DFT results

C24H44N2O4 in P-1 / r2SCAN+rVV10 / number of 2p electrons per carbon atom in filled states: 3.0 / band center ε_2p − E_VBM of occupied C states: -3.73 eV / number of 1s electrons per hydrogen atom in filled states: 0.7 / band center ε_1s − E_VBM of occupied H states: -4.05 eV / number of 2p electrons per oxygen atom in filled states: 4.7 / band center ε_2p − E_VBM of occupied O states: -3.03 eV
AgCuHgGeSe4 in I-4 / r2SCAN+rVV10 / ⟨V_Bader⟩(Ag): 22.8 Å³ / ⟨V_Bader⟩(Cu): 15.1 Å³ / ⟨V_Bader⟩(Hg): 26.6 Å³ / ⟨V_Bader⟩(Ge): 16.5 Å³ / ⟨V_Bader⟩(Se): 28.6 Å³
Sr2AuIn5 in Cmcm / DFT-r2SCAN / wavelength of the reflectance dip: 550 nm / R_min at the reflectivity dip: 59 %
Ti2CrSi2 in P4/mbm / DFT-r2SCAN / ⟨V_Bader⟩(Ti): 10.3 Å³ / ⟨V_Bader⟩(Cr): 14.2 Å³ / ⟨V_Bader⟩(Si): 18.2 Å³